Computed values

Task: estimate the TM result for the (0 0 1) face of intermetallic Ir8Al in I4/mmm, No. 139 (7.7 Å film).
Answer: work function Φ 5.39 eV

Task: estimate the r²SCAN result for the (001) surface of TaRh in P2/m (11.3 Å film).
Answer: work function Φ 4.47 eV

Task: estimate the PBEsol result for the (11-20) face of Cr2GaC (chromium gallium carbide) in R3m, No. 160 (4.2 Å film).
Answer: work function Φ 4.13 eV

Q: What does r²SCAN give for a (100) film of BaAuNiSn2 (about 9 Å thick (on the ordered crystal's own axes))?
A: The work function Φ is 3.66 eV.

Q: What does PBEsol give for the (1 0 0) face of In2GaTe3 (indium gallium telluride) in I4/mmm, No. 139 (6.4 Å film)?
A: The work function Φ is 4.70 eV.

Q: What does HSE06 give for the (1 0 1) face of intermetallic TaNb4Ga3 in I4/mcm, No. 140 (9.1 Å film)?
A: The work function Φ is 4.15 eV.

Task: estimate the HSE06 result for the (11-20) face of Y5N (yttrium nitride) in R-3m, No. 166 (6.9 Å film).
Answer: work function Φ 3.01 eV

Task: estimate the LDA result for the (010) surface of Cd4SSe3 in C2/m (5.9 Å film).
Answer: work function Φ 5.20 eV